Calculated properties

1. Cs2LiAlCl6 (cesium lithium aluminum chloride) (No. 225), under biaxial strain of +1.5% in the (111) plane: TASK calculated energy band gap 6.4 eV
2. Ti6BAs2 (No. 189), at the lattice parameters of Ti6BP2: DFT-HSE06 calculated energy band gap 0.0 eV